Computed values

We ran DFT (r2SCAN) on Pd2TaMg (P4/mmm) and found that its shear modulus is 67.5 GPa, its tensile modulus is 176 GPa, its Poisson's ratio is 0.30, its density ρ is 11 g/cm3, its bulk modulus B is 147 GPa and its universal elastic anisotropy (AU) is 0.83.
We ran DFT (r2SCAN) on L21 InPt2Sc and found that its formation energy is -1.01 eV per atom.
When ZrNbW6 (P4/mmm) is calculated with DFT (r2SCAN), the small-sphere absorption in water over the 400–700 nm range is 12 μm²/μm³ and the small-sphere absorption in water over the 700–1350 nm range is 4.4 μm²/μm³.
We ran r2SCAN+rVV10 on C13H8Co2MoO7 (P-1) and found that its average QTAIM charge of Co is 0.50 e, its average QTAIM charge of Mo is 1.22 e, its average QTAIM charge of H is 0.09 e, its average QTAIM charge of C is 0.41 e and its average QTAIM charge of O is -1.18 e.
When Mg2Co5InB2 (P4/mbm) is calculated with DFT (r2SCAN), the principal component of the electric field gradient at the magnesium site is 0.33 ×10²¹ V/m², the η of the EFG at Mg is 0.53, the magnitude of CQ(Mg) is 1.57 MHz, the highest Mg NQR frequency is 0.448 MHz, the principal component of the electric field gradient at the indium site is 3.97 ×10²¹ V/m² and the η of the EFG at In is 0.00.
When La6Au5Ge (Immm) is calculated with DFT (r2SCAN), the worst-axis resistivity scaling figure of merit ρ0 × λ is 23.8 ×10⁻¹⁶ Ω m².
We ran r2SCAN+rVV10 on Cs3SbS3 (P213) and found that its principal component of the electric field gradient at the antimony site is -26.3 ×10²¹ V/m², its η of the EFG at Sb is 0.00, its magnitude of CQ(Sb) is 345 MHz, its highest Sb NQR frequency is 104 MHz, its principal component of the electric field gradient at the sulfur site is 14.8 ×10²¹ V/m² and its η of the EFG at S is 0.11.
We ran DFT (r2SCAN) on Bi3CaO7 (Pnma) and found that its formation energy is -1.42 eV per atom.
When Ba4Ag2In (R-3m) is calculated with DFT (r2SCAN), the V/N is 40.5 Å3/atom.
When Li8GdO6 (R-3) is calculated with DFT (r2SCAN), the magnetic polarization J is 0.49 T and the spin polarization ratio at the Fermi level is 100 %.
When Ba3CaTe4 (Cmmm) is calculated with hybrid DFT (HSE06), the calculated minimum vertical gap between the valence and conduction bands is 2.24 eV, the calculated Eg (with SOC) is 1.93 eV and the calculated Eg^dir (with SOC) is 1.95 eV.
We ran DFT (r2SCAN) on Sn6Fe4La (I-42m) and found that its Fermi-level density of states g(EF) in the presence of SOC is 0.40 per eV per atom.
We ran r2SCAN+rVV10 on Ce2H2ICl3 (P3m1) and found that its fully spin-polarised energy range at the top of the valence band is 1.72 eV and its opposite-spin CBM relative to the overall CBM is 0.83 eV.
We ran DFT (r2SCAN) on GaRuCoGe (F-43m) and found that its distance between the nearest cobalt and germanium atoms is 2.55 Å and its distance between the nearest ruthenium and gallium atoms is 2.55 Å.
When Tl3Ca2UTe6 (C2/m) is calculated with r2SCAN+rVV10, the V/N is 34.6 Å3/atom.
When Nb5Mo4Ru (P4/mmm) is calculated with DFT (r2SCAN), the elastic stiffness C11 is 406 GPa, the elastic stiffness C12 is 147 GPa, the elastic stiffness C13 is 139 GPa, the elastic stiffness C33 is 406 GPa, the elastic stiffness C44 is 61.2 GPa and the elastic stiffness C66 is 67.4 GPa.